| Compound | Symmetry | Case | Theory | Remark | Average outward displacement of the defect's nearest neighbors [Å] |
|---|---|---|---|---|---|
| PdRh<sub>2</sub>Si<sub>2</sub> | P4/mbm, tetragonal | neutral Si-on-Rh antisite, 30-atom supercell | GGA-PBEsol | doubtful: the result may have an error that comes from the set-up or the analysis | 0.012 |